Computed values

SrO₃ (space group Aea2, no. 41), P = 5 GPa by r2SCAN → lowest optical phonon at the zone centre (negative if imaginary) 61.90 cm⁻¹, mean electronic relative permittivity 2.952, long-wavelength refractive index (mean over directions) 1.718
β-ZrSi (space group Cmcm, no. 63), (010) in-plane biaxial strain of +2% by HSE06 → lowest optical phonon at the zone centre (negative if imaginary) 145.1 cm⁻¹